DFT-PBEsol run on AlIn₂ScN₄ (space group R3m, No. 160), under biaxial strain of +1% in the (0001) plane finished: strain normal to the (0001) plane = -0.481 %
PET-OMAD-S (machine-learned potential) run on SnSi₃ (space group Pmmn, No. 59), keeping the GeSi₃ lattice finished: lowest optical phonon at the zone centre (negative if imaginary) = 34.22 cm⁻¹
DFT (LDA) run on TaTiN (space group P4/mmm, No. 123) finished: formation energy = -1.36 eV per atom
DFT-PBEsol run on AlRbC₂O₆ (space group R3̄, No. 148) (remark: doubtful) finished: hole mass (harmonic mean over directions) = 3.905 m_e